At the r2SCAN+rVV10 level, tetragonal Sn4As2P (I-42m, tetragonal) shows a plasma frequency of 3.38 eV, a √⟨v_F²⟩ of 4.70 ×10⁵ m/s, a figure of merit ρ0λ of 23.0 ×10⁻¹⁶ Ω m², a lowest Drude plasma frequency of 3.24 eV, a Drude plasma energy (maximum over directions) of 3.65 eV and a product of bulk resistivity and mean free path (ρ0λ) along the optimal axis of 22.4 ×10⁻¹⁶ Ω m². At the r²SCAN level, Cu2TiAl (P63/mmc) shows a Re εr at 633 nm wavelength of 3.8 and an imaginary permittivity ε″ at 633 nm of 21. According to r²SCAN, tetragonal FeCo3 (P4/nmm, tetragonal) has a N_3d(EF) of Fe in states/(eV·Fe atom) of 0.29 and a N_3d(EF) of Co in states/(eV·Co atom) of 0.71. At the r²SCAN level, monoclinic TaAlGe (C2/c, monoclinic) shows an Al–Al nearest-neighbor distance of 2.62 Å and a shortest Ta–Ge bond length of 2.64 Å. According to r²SCAN, triclinic KAg2ZrF8 (P-1, triclinic) has a hole mass along an axis tilted 2° from [1−11] of 14 m0 and a hole mass along an axis tilted 26° from [011] of 36 m0. According to r²SCAN, orthorhombic ScZr3Pt2 (Pmc21, orthorhombic) has a cell volume per atom of 21 Å3/atom. At the r2SCAN+rVV10 level, monoclinic C6H6LiNO4 (P21/c, monoclinic) shows an energy above the convex hull of 256 meV/atom, a cohesive energy per atom of 4.92 eV atom⁻¹ and a ρ_calc of 1.62 g/cm3. According to r2SCAN+rVV10, Cs2CeBi2S6 (C2/m) has a ΔEf of -1.2 eV atom⁻¹. At the r2SCAN+rVV10 level, triclinic C13H11NS2 (P-1, triclinic) shows an EFG Vzz (N) of -9.27 ×10²¹ V/m², a ηQ(N) of 0.29, a magnitude of the N quadrupole coupling constant of 4.58 MHz and a position of the highest-frequency peak in the nitrogen NQR spectrum of 3.77 MHz. According to HSE, CeGaSn2Cl8 (P-1) has a calculated band-gap energy of 3.8 eV. According to r2SCAN+rVV10 shifted to the HSE06 gap, monoclinic NaSbF4 (P21/c, monoclinic) has a long-wavelength index of refraction of 1.60, an ion-clamped dielectric constant of 2.56, a real part of the complex refractive index at 589 nm of 1.63, a birefringence in the long-wavelength limit of 0.070, a Δn(589 nm) of 0.080 and an Abbe value of 36. At the r2SCAN+U level, tetragonal CoMnTeO6 (P42nm, tetragonal) shows an energy above the convex hull of 0.0 meV/atom, a ρ_calc of 5.98 g/cm3 and a formation energy per atom including spin-orbit coupling of -1.450 eV atom⁻¹.